Computed values

## tantalum niobium nitride Ta3Nb4N8 (P-6m2)
r2SCAN results
volume per atom: 10.7 Å3/atom

## BaPbTe2 (R-3m)
HSEsol results
volume per atom: 37.8 Å3/atom

## LiB26N26 (P-3)
r²SCAN+D4 results
volume per atom: 8.7 Å3/atom

## ScInS2 (P63/mmc)
r2SCAN results
volume per atom: 22.5 Å3/atom

## uranium zirconium carbide U4Zr5C9 (I4/mmm)
PBEsol results
volume per atom: 13.7 Å3/atom

## copper tantalum oxide Cu3Ta4O12 (Immm)
HSE06 results
volume per atom: 11.4 Å3/atom

## GeSi3 (R-3m)
r2SCAN results
volume per atom: 20.7 Å3/atom

## gadolinium oxide Gd3O4 (P-3m1)
r2SCAN results
volume per atom: 15.7 Å3/atom